Computed values

Calculations on the (10-10) surface of wurtzite ZnS (P63mc) (6.6 Å film) with HSE06@PBE yield a CBM depth below vacuum of 3.20 eV. Measurements on ZnS (cubic, F-43m) find an electron affinity of 3.9 eV (298 K).

With DFT-LDA, we obtain for a 2D sheet of NbOI₂ (C2, No. 5) (2 monolayers) (remark: doubtful) a CBM depth below vacuum of 4.59 eV.

Calculations on the (11-20) facet of SrZn₂Sb₂ (P-3m1, No. 164) (9.0 Å thick) with AM05 yield a CBM depth below vacuum of 2.63 eV.

Calculations on a sheet of Hf4ZrSe10 (C2/m) (2 layers) with r2SCAN+D3(BJ) yield a CBM depth below vacuum of 5.03 eV.

With MS2, we obtain for the (110) facet of zinc-blende SnC (film thickness: 7.2 Å, termination: H) a CBM depth below vacuum of 2.52 eV.

With r²SCAN, we obtain for a sheet of BiSb3Se2Te4 a CBM depth below vacuum of 4.27 eV.

Calculations on the (11-20) surface of w-BN (P63mc) (5.1 Å film) with HSE06@PBE yield a CBM depth below vacuum of 2.04 eV. In the lab, BN (cubic, F-43m) shows an electron affinity of -0.3 eV.

With GGA-PBEsol, we obtain for the (100) surface of In2GaAs3 (I-4m2) (8.4 Å film) a CBM depth below vacuum of 4.04 eV.

With r²SCAN, we obtain for the (110) facet of rutile GeO₂ (P4₂/mnm, No. 136) (6.3 Å thick) a CBM depth below vacuum of 5.83 eV.

Calculations on the (001) facet of ordered Hf₀.₅Zr₀.₅O₂ (P2₁/c, No. 14) (10.8 Å thick) with PBE0@PBE yield a CBM depth below vacuum of 2.04 eV.

Calculations on the (001) facet of β-Ag₂Te (P2₁/c, No. 14) (11.4 Å thick) with HSE yield a CBM depth below vacuum of 4.04 eV.

With GGA-PBEsol, we obtain for the (010) facet of ordered Ge₀.₅Si₀.₅O₂ (Cmmm, No. 65) (15.3 Å thick) a CBM depth below vacuum of 5.38 eV.

Calculations on the (11-20) facet of ordered AlP₀.₅As₀.₅ (P3m1, No. 156) (3.9 Å thick) with r²SCAN yield a CBM depth below vacuum of 3.65 eV.

With vdW-DF-cx, we obtain for the (10-10) surface of MgTe (P63mc) (4.0 Å film) a CBM depth below vacuum of 2.66 eV.

With rev-vdW-DF2, we obtain for a sheet of NbMo2ReS8 (Pm) (2 layers) (remark: doubtful) a CBM depth below vacuum of 4.53 eV.

Calculations on a 2D sheet of Al₄Ga₂TeSe₅ with GGA-PBE (remark: doubtful) yield a CBM depth below vacuum of 3.98 eV.